Task: estimate the rev-vdW-DF2 result for the elementary step BH2Cl* + * → BHCl* + H* on Mo(111) (remark: the barrier may be far too high, as the path may not begin at the reactant's lowest pose; a reactant or product has no intact minimum).
Answer: ν_imag of the transition state (magnitude, slab frozen) 248 cm⁻¹, Q_ads^TS (Bader, net) -1.10 e and zero-point energy contribution to the forward activation barrier -0.12 eV